{"compound": "fluorinated m-ZrO2(-111), F areal density 18.0 × 10¹⁴ cm⁻²", "system": "top Zr atom (originally bonded to 6 F; already out on the surface, 6.4 Å from its lattice site) carrying 2 NH2 (the surface has 2 F fewer), in a rebuilt form of the surface, 1.33 nm² cell", "method": "r2SCAN+rVV10", "remark": "a state may be metastable; includes a rearrangement of the surface; the surface has many rebuilt forms, and lower ones may exist; the surface is metastable, as it has a lower form", "QTAIM charge of the Zr atom [e]": 2.71, "total net charge on the ligands (Bader) [e]": -1.02, "outward shift of the Zr atom [Å]": -2.62, "shortest zirconium–surface bond length [Å]": 2.09, "number of remaining Zr–surface bonds": 5}